DFT results

| formula | symmetry | system | theory | result |
|---|---|---|---|---|
| Cu2Co7Ni | P3m1 | at 20 GPa | PBEsol+DMFT | largest lasting moment of a d shell in the paramagnet 0.625 μB; largest instantaneous moment of a d shell 1.557 μB; mass enhancement of the quasiparticles 1.887 |
| MnFeCo3Ni3 | C2/m | on the lattice of MnFePd3Ni3 | PBEsol+DMFT | largest lasting moment of a d shell in the paramagnet 3.617 μB; largest instantaneous moment of a d shell 3.755 μB |